Calculated properties

Compound  Symmetry  System  Theory  Result
Ge4NbNi3Ti4  #6  Pd_Ni (3-fold site), substitution level 1/6  HSE06  D(E) averaged from about 0.4 eV below to about 0.4 eV above E_F 0.448 states/eV per atom
IrPt4Ni5  P4/mmm  Pd substituting for Pt (site 2 of 2), 12.5% Pd  r2SCAN  D(E) averaged from about 0.4 eV below to about 0.4 eV above E_F 1.151 states/eV per atom; spin polarisation in the vicinity of the Fermi level -34.00 %; total spin magnetic moment of the cell 11.25 μB; largest local magnetic moment (spin contribution) 0.916 μB
Ge4Ir  #152  Mg_Ge (site 2 of 3), substitution level 1/24  r2SCAN  D(E) averaged from about 0.4 eV below to about 0.4 eV above E_F 0.260 states/eV per atom
CaPd2Sb  #62  Ta_Ca, substitution level 1/8  HSEsol  D(E) averaged from about 0.4 eV below to about 0.4 eV above E_F 0.232 states/eV per atom